Computed values

rev-vdW-DF2 run on OH-terminated α-cristobalite SiO2(101) with 4.9 single Si-OH groups per nm², band of the symmetric C-H stretch of CH3 bonded to O (2 modes per cell) at the reacting site after the step O-Hf(OMe)3* + H2S → O-Hf(OMe)2(SH)* + MeOH (earlier: Hf(OMe)4 monomer binds at O-H and loses OMe as MeOH), 1.6 nm² cell (remark: such values missed their lab check in r2SCAN+rVV10; the product may have lower forms) finished: intensity-weighted average harmonic wavenumber = 2910 cm⁻¹